Calculated properties

Calculations on the reaction Zn* + 2 HCl(g) + DME(g) → Zn vacancy holding 2 H + ZnCl2(DME)(g) (DME = 1,2-dimethoxyethane) at a top Zn atom (originally bonded to 3 O) on bare wurtzite ZnO(10-10) (1.34 nm² cell) with RPBE//r2SCAN+rVV10 (remark: not checked against measurements) yield an overall reaction energy per atom removed of -2.01 eV.
With rev-vdW-DF2//r2SCAN+rVV10, we obtain for the reaction Hf* + 4 Cl* + en(g) → Hf vacancy + HfCl4(en)(g) (en = ethylenediamine) at a top Hf atom (originally bonded to 4 O and 3 Cl) on chlorinated monoclinic HfO2(-111), with 9.2 Cl per nm² (1.31 nm² cell) (remark: not checked against measurements; includes the strain of a crowded layer; may include a rearrangement of the surface) an overall reaction energy per atom removed of -1.11 eV.
With r2SCAN+rVV10, we obtain for the reaction Al* + 3 F* + 3 H2(g) → AlH3(g) + 3 HF(g) at the added Al atom (originally bonded to 5 F) on alpha-AlF$_3$ (01-12) slab with one surplus AlF$_3$ formula unit on the surface (1.92 nm² supercell) (remark: this method missed its lab check on which materials etch) an overall reaction energy per atom removed of 8.86 eV.
With RPBE//r2SCAN+rVV10, we obtain for the reaction In* + 3 F* + 2 SiBr4(g) → In vacancy + InFBr2(g) + 2 SiFBr3(g) at a top In atom (originally bonded to 6 F) on InF3(01-12) (1.17 nm² cell) (remark: r2SCAN+rVV10 missed its lab check on which materials etch) an overall reaction energy per atom removed of 0.83 eV.